| Formula | System | Theory | Remark | Bader charge of the attacked B [e] | Bader charge of the leaving O [e] | Bader charge of the molecule's Cl [e] | Bader charge of the transferred H [e] |
|---|---|---|---|---|---|---|---|
| borosilicate glass (BSG) with 4 B atoms per 15 Si atoms (Si30B8O72 cell) | reaction B-O + HCl → B-Cl + H-O of one molecule with one B-O bond, at one 1.36 Å bond picked for a low transition state, with the attacked B bonded to 3 O, and the leaving O to 1 B and 1 Si at an angle of 138° to the bond, in the product | r²SCAN+rVV10 | the glass is a bond-switching model; the attacked bond doesn't fully break | 2.36 | -1.49 | -0.74 | 0.68 |